First-principles data

cubic AlPt₂ in Fm-3m by DFT (PBEsol) → electrical resistivity at 300 K 3 micro-ohm cm
YZn2Al in Amm2 by DFT (PBEsol) → electrical resistivity at 300 K 35 micro-ohm cm